First-principles data

In2Te (space group P-3m1) was studied in r²SCAN, where its temperature coefficient of resistivity at room temperature equals 0.34 % per K, its electrical resistivity at 77 K equals 7.4 μΩ cm, its 300 K resistivity of a 8 nm line along the most conductive of the three axes equals 52 μΩ cm, its electronic mean free path λ at room temperature weighted by contribution to the current equals 7.9 nm, its τ_Drude (300 K) equals 7.5 fs and its κe (Wiedemann–Franz, 300 K) equals 22 W m⁻¹ K⁻¹.
Within PBEsol with spin–orbit coupling, Nb2SnC MAX phase (space group P6_3/mmc) is found to have a temperature coefficient of resistivity at room temperature of 0.40 % per K, an electrical resistivity at 77 K of 1.9 μΩ cm, a 300 K resistivity of a 8 nm line along the most conductive of the three axes of 21 μΩ cm, an electronic mean free path λ at room temperature weighted by contribution to the current of 7.6 nm, a τ_Drude (300 K) of 11 fs and a κe (Wiedemann–Franz, 300 K) of 49 W m⁻¹ K⁻¹.
hexagonal HfPdGa (space group P-62c) was studied in PBEsol with spin–orbit coupling, where its temperature coefficient of resistivity at room temperature equals 0.34 % per K, its electrical resistivity at 77 K equals 44 μΩ cm, its 300 K resistivity of a 8 nm line along the most conductive of the three axes equals 100 μΩ cm, its electronic mean free path λ at room temperature weighted by contribution to the current equals 2.0 nm, its τ_Drude (300 K) equals 7.3 fs and its κe (Wiedemann–Franz, 300 K) equals 3.4 W m⁻¹ K⁻¹.
Within PBEsol with spin–orbit coupling, tetragonal Hf2Nb2Zn (space group I4/mmm) is found to have a temperature coefficient of resistivity at room temperature of 0.36 % per K, an electrical resistivity at 77 K of 5.9 μΩ cm, a 300 K resistivity of a 8 nm line along the most conductive of the three axes of 33 μΩ cm, an electronic mean free path λ at room temperature weighted by contribution to the current of 2.6 nm, a τ_Drude (300 K) of 5.5 fs and a κe (Wiedemann–Franz, 300 K) of 21 W m⁻¹ K⁻¹.
tetragonal Y6In3O2 (space group I4/mmm) was studied in r²SCAN, where its temperature coefficient of resistivity at room temperature equals 0.36 % per K, its electrical resistivity at 77 K equals 13 μΩ cm, its 300 K resistivity of a 8 nm line along the most conductive of the three axes equals 74 μΩ cm, its electronic mean free path λ at room temperature weighted by contribution to the current equals 7.5 nm, its τ_Drude (300 K) equals 18 fs and its κe (Wiedemann–Franz, 300 K) equals 9.7 W m⁻¹ K⁻¹.
Within r²SCAN, tetragonal LaRuSi3 (space group I4mm) is found to have a temperature coefficient of resistivity at room temperature of 0.38 % per K, an electrical resistivity at 77 K of 3.4 μΩ cm, a 300 K resistivity of a 8 nm line along the most conductive of the three axes of 34 μΩ cm, an electronic mean free path λ at room temperature weighted by contribution to the current of 6.9 nm, a τ_Drude (300 K) of 9.9 fs and a κe (Wiedemann–Franz, 300 K) of 27 W m⁻¹ K⁻¹.
Within r²SCAN, tetragonal BaAuSn3 (space group I4mm) is found to have a temperature coefficient of resistivity at room temperature of 0.34 % per K, an electrical resistivity at 77 K of 4.2 μΩ cm, a 300 K resistivity of a 8 nm line along the most conductive of the three axes of 32 μΩ cm, an electronic mean free path λ at room temperature weighted by contribution to the current of 13 nm, a τ_Drude (300 K) of 12 fs and a κe (Wiedemann–Franz, 300 K) of 37 W m⁻¹ K⁻¹.
Within PBEsol with spin–orbit coupling, HfZrC2 (space group R-3m) is found to have a temperature coefficient of resistivity at room temperature of 0.52 % per K, an electrical resistivity at 77 K of 0.93 μΩ cm, a 300 K resistivity of a 8 nm line along the most conductive of the three axes of 58 μΩ cm, an electronic mean free path λ at room temperature weighted by contribution to the current of 25 nm, a τ_Drude (300 K) of 32 fs and a κe (Wiedemann–Franz, 300 K) of 48 W m⁻¹ K⁻¹.
Within r²SCAN, PrNiGe3 (space group Cmmm) is found to have a temperature coefficient of resistivity at room temperature of 0.35 % per K, an electrical resistivity at 77 K of 6.0 μΩ cm, a 300 K resistivity of a 8 nm line along the most conductive of the three axes of 41 μΩ cm, an electronic mean free path λ at room temperature weighted by contribution to the current of 7.6 nm, a τ_Drude (300 K) of 9.9 fs and a κe (Wiedemann–Franz, 300 K) of 23 W m⁻¹ K⁻¹.
Within GGA-PBEsol, monoclinic Ti4CN3 (space group P2/c) is found to have a temperature coefficient of resistivity at room temperature of 0.48 % per K, an electrical resistivity at 77 K of 0.86 μΩ cm, a 300 K resistivity of a 8 nm line along the most conductive of the three axes of 29 μΩ cm, an electronic mean free path λ at room temperature weighted by contribution to the current of 5.7 nm, a τ_Drude (300 K) of 9.1 fs and a κe (Wiedemann–Franz, 300 K) of 42 W m⁻¹ K⁻¹.
orthorhombic TiGe (space group Pnma) was studied in r²SCAN, where its temperature coefficient of resistivity at room temperature equals 0.39 % per K, its electrical resistivity at 77 K equals 3.4 μΩ cm, its 300 K resistivity of a 8 nm line along the most conductive of the three axes equals 72 μΩ cm, its electronic mean free path λ at room temperature weighted by contribution to the current equals 15 nm, its τ_Drude (300 K) equals 42 fs and its κe (Wiedemann–Franz, 300 K) equals 24 W m⁻¹ K⁻¹.
Sc3P2Te (space group P63/mmc) was studied in r²SCAN, where its temperature coefficient of resistivity at room temperature equals 0.40 % per K, its electrical resistivity at 77 K equals 1.7 μΩ cm, its 300 K resistivity of a 8 nm line along the most conductive of the three axes equals 27 μΩ cm, its electronic mean free path λ at room temperature weighted by contribution to the current equals 15 nm, its τ_Drude (300 K) equals 29 fs and its κe (Wiedemann–Franz, 300 K) equals 39 W m⁻¹ K⁻¹.
hexagonal LaCuSn (space group P6_3/mmc) was studied in r²SCAN, where its temperature coefficient of resistivity at room temperature equals 0.35 % per K, its electrical resistivity at 77 K equals 6.5 μΩ cm, its electronic mean free path λ at room temperature weighted by contribution to the current equals 22 nm, its τ_Drude (300 K) equals 36 fs, its κe (Wiedemann–Franz, 300 K) equals 22 W m⁻¹ K⁻¹ and its plasma frequency ωp equals 2.0 eV.
Within PBEsol with spin–orbit coupling, tetragonal Hf2NbTe2 (space group I4/mmm) is found to have a temperature coefficient of resistivity at room temperature of 0.36 % per K, an electrical resistivity at 77 K of 5.3 μΩ cm, a 300 K resistivity of a 8 nm line along the most conductive of the three axes of 40 μΩ cm, an electronic mean free path λ at room temperature weighted by contribution to the current of 6.9 nm, a τ_Drude (300 K) of 13 fs and a κe (Wiedemann–Franz, 300 K) of 24 W m⁻¹ K⁻¹.
tetragonal LaAu2Si2 (space group I4/mmm) was studied in r²SCAN, where its temperature coefficient of resistivity at room temperature equals 0.36 % per K, its electrical resistivity at 77 K equals 3.2 μΩ cm, its 300 K resistivity of a 8 nm line along the most conductive of the three axes equals 34 μΩ cm, its electronic mean free path λ at room temperature weighted by contribution to the current equals 10 nm, its τ_Drude (300 K) equals 12 fs and its κe (Wiedemann–Franz, 300 K) equals 42 W m⁻¹ K⁻¹.
Within r²SCAN, low-temperature covellite (CuS) is found to have a temperature coefficient of resistivity at room temperature of 0.36 % per K, an electrical resistivity at 77 K of 6.1 μΩ cm, a 300 K resistivity of a 8 nm line along the most conductive of the three axes of 36 μΩ cm, an electronic mean free path λ at room temperature weighted by contribution to the current of 7.5 nm, a τ_Drude (300 K) of 13 fs and a κe (Wiedemann–Franz, 300 K) of 23 W m⁻¹ K⁻¹.
Within r²SCAN, orthorhombic LaZn3Ge (space group Cmcm) is found to have a temperature coefficient of resistivity at room temperature of 0.35 % per K, an electrical resistivity at 77 K of 4.0 μΩ cm, a 300 K resistivity of a 8 nm line along the most conductive of the three axes of 36 μΩ cm, an electronic mean free path λ at room temperature weighted by contribution to the current of 8.8 nm, a τ_Drude (300 K) of 11 fs and a κe (Wiedemann–Franz, 300 K) of 35 W m⁻¹ K⁻¹.
Mg2Rh4AlGe (space group P4/mmm) was studied in r²SCAN, where its temperature coefficient of resistivity at room temperature equals 0.38 % per K, its electrical resistivity at 77 K equals 0.49 μΩ cm, its 300 K resistivity of a 8 nm line along the most conductive of the three axes equals 27 μΩ cm, its electronic mean free path λ at room temperature weighted by contribution to the current equals 58 nm, its τ_Drude (300 K) equals 60 fs and its κe (Wiedemann–Franz, 300 K) equals 190 W m⁻¹ K⁻¹.
Within r²SCAN, orthorhombic IrGe (space group Pnma) is found to have a temperature coefficient of resistivity at room temperature of 0.35 % per K, an electrical resistivity at 77 K of 6.9 μΩ cm, a 300 K resistivity of a 8 nm line along the most conductive of the three axes of 27 μΩ cm, an electronic mean free path λ at room temperature weighted by contribution to the current of 3.6 nm, a τ_Drude (300 K) of 5.5 fs and a κe (Wiedemann–Franz, 300 K) of 21 W m⁻¹ K⁻¹.
rhombohedral Nb2Cr3Al (space group R-3m) was studied in r²SCAN, where its temperature coefficient of resistivity at room temperature equals 0.39 % per K, its electrical resistivity at 77 K equals 2.1 μΩ cm, its 300 K resistivity of a 8 nm line along the most conductive of the three axes equals 30 μΩ cm, its electronic mean free path λ at room temperature weighted by contribution to the current equals 6.7 nm, its τ_Drude (300 K) equals 14 fs and its κe (Wiedemann–Franz, 300 K) equals 39 W m⁻¹ K⁻¹.
SrPtIn2 (space group Cmcm) was studied in PBEsol with spin–orbit coupling, where its temperature coefficient of resistivity at room temperature equals 0.34 % per K, its electrical resistivity at 77 K equals 4.6 μΩ cm, its 300 K resistivity of a 8 nm line along the most conductive of the three axes equals 38 μΩ cm, its electronic mean free path λ at room temperature weighted by contribution to the current equals 9.1 nm, its τ_Drude (300 K) equals 14 fs and its κe (Wiedemann–Franz, 300 K) equals 33 W m⁻¹ K⁻¹.
Within r²SCAN, rhombohedral Ca3LaMg8 (space group R3m) is found to have a temperature coefficient of resistivity at room temperature of 0.36 % per K, an electrical resistivity at 77 K of 5.1 μΩ cm, a 300 K resistivity of a 8 nm line along the most conductive of the three axes of 52 μΩ cm, an electronic mean free path λ at room temperature weighted by contribution to the current of 7.6 nm, a τ_Drude (300 K) of 16 fs and a κe (Wiedemann–Franz, 300 K) of 23 W m⁻¹ K⁻¹.
Pd2PtAg (space group Cmmm) was studied in PBEsol with spin–orbit coupling, where its temperature coefficient of resistivity at room temperature equals 0.35 % per K, its electrical resistivity at 77 K equals 1.7 μΩ cm, its 300 K resistivity of a 8 nm line along the most conductive of the three axes equals 12 μΩ cm, its electronic mean free path λ at room temperature weighted by contribution to the current equals 8.8 nm, its τ_Drude (300 K) equals 16 fs and its κe (Wiedemann–Franz, 300 K) equals 76 W m⁻¹ K⁻¹.
Within PBEsol with spin–orbit coupling, cubic Ba3Ir4Sn4 (space group I-43m) is found to have a temperature coefficient of resistivity at room temperature of 0.35 % per K, an electrical resistivity at 77 K of 18 μΩ cm, a 300 K resistivity of a 8 nm line along the most conductive of the three axes of 130 μΩ cm, an electronic mean free path λ at room temperature weighted by contribution to the current of 3.8 nm, a τ_Drude (300 K) of 10 fs and a κe (Wiedemann–Franz, 300 K) of 8.0 W m⁻¹ K⁻¹.
Within r²SCAN, MgZn2-type CsNa2 is found to have a temperature coefficient of resistivity at room temperature of 0.34 % per K, an electrical resistivity at 77 K of 8.0 μΩ cm, a 300 K resistivity of a 8 nm line along the most conductive of the three axes of 55 μΩ cm, an electronic mean free path λ at room temperature weighted by contribution to the current of 11 nm, a τ_Drude (300 K) of 18 fs and a κe (Wiedemann–Franz, 300 K) of 21 W m⁻¹ K⁻¹.
Within r²SCAN, Ba4Bi3 (space group I-43d) is found to have a temperature coefficient of resistivity at room temperature of 0.34 % per K, an electrical resistivity at 77 K of 47 μΩ cm, a 300 K resistivity of a 8 nm line along the most conductive of the three axes of 280 μΩ cm, an electronic mean free path λ at room temperature weighted by contribution to the current of 4.1 nm, a τ_Drude (300 K) of 9.5 fs and a κe (Wiedemann–Franz, 300 K) of 3.6 W m⁻¹ K⁻¹.
Within PBEsol with spin–orbit coupling, hexagonal Pt2Te (space group P6_3/mmc) is found to have a temperature coefficient of resistivity at room temperature of 0.35 % per K, an electrical resistivity at 77 K of 3.6 μΩ cm, a 300 K resistivity of a 8 nm line along the most conductive of the three axes of 31 μΩ cm, an electronic mean free path λ at room temperature weighted by contribution to the current of 7.2 nm, a τ_Drude (300 K) of 9.4 fs and a κe (Wiedemann–Franz, 300 K) of 41 W m⁻¹ K⁻¹.
tetragonal SrIrGa6 (space group P4/mmm) was studied in PBEsol with spin–orbit coupling, where its temperature coefficient of resistivity at room temperature equals 0.35 % per K, its electrical resistivity at 77 K equals 4.8 μΩ cm, its 300 K resistivity of a 8 nm line along the most conductive of the three axes equals 34 μΩ cm, its electronic mean free path λ at room temperature weighted by contribution to the current equals 6.7 nm, its τ_Drude (300 K) equals 7.9 fs and its κe (Wiedemann–Franz, 300 K) equals 29 W m⁻¹ K⁻¹.
Within r²SCAN, VW4Si10 (space group I4/mmm) is found to have a temperature coefficient of resistivity at room temperature of 0.42 % per K, an electrical resistivity at 77 K of 1.7 μΩ cm, a 300 K resistivity of a 8 nm line along the most conductive of the three axes of 44 μΩ cm, an electronic mean free path λ at room temperature weighted by contribution to the current of 22 nm, a τ_Drude (300 K) of 30 fs and a κe (Wiedemann–Franz, 300 K) of 34 W m⁻¹ K⁻¹.
orthorhombic NbMoNi6 (space group Pmm2) was studied in r²SCAN, where its temperature coefficient of resistivity at room temperature equals 0.38 % per K, its electrical resistivity at 77 K equals 3.3 μΩ cm, its 300 K resistivity of a 8 nm line along the most conductive of the three axes equals 22 μΩ cm, its electronic mean free path λ at room temperature weighted by contribution to the current equals 6.1 nm, its τ_Drude (300 K) equals 17 fs and its κe (Wiedemann–Franz, 300 K) equals 26 W m⁻¹ K⁻¹.
Within r²SCAN, tetragonal La6Sn3O2 (space group I4/mmm) is found to have a temperature coefficient of resistivity at room temperature of 0.36 % per K, an electrical resistivity at 77 K of 16 μΩ cm, a 300 K resistivity of a 8 nm line along the most conductive of the three axes of 82 μΩ cm, an electronic mean free path λ at room temperature weighted by contribution to the current of 4.8 nm, a τ_Drude (300 K) of 12 fs and a κe (Wiedemann–Franz, 300 K) of 8.6 W m⁻¹ K⁻¹.
Within PBEsol with spin–orbit coupling, hexagonal Mg3RhAu2In3 (space group P-62m) is found to have a temperature coefficient of resistivity at room temperature of 0.35 % per K, an electrical resistivity at 77 K of 3.6 μΩ cm, a 300 K resistivity of a 8 nm line along the most conductive of the three axes of 30 μΩ cm, an electronic mean free path λ at room temperature weighted by contribution to the current of 11 nm, a τ_Drude (300 K) of 11 fs and a κe (Wiedemann–Franz, 300 K) of 41 W m⁻¹ K⁻¹.